DFT results

r²SCAN run on Cu2SiTe2Se (100) (Imm2, no. 44) finished: adsorption energy of OOH calculated with the r²SCAN functional = 2.62 eV
r²SCAN run on Ag5In2O6 (11-21) (P-31m, no. 162) finished: adsorption energy of OOH calculated with the r²SCAN functional = 4.34 eV
r²SCAN run on LaAgSb2 (P4/nmm) (remark: +1.49 eV on another face) finished: adsorption energy of OOH calculated with the r²SCAN functional = 2.41 eV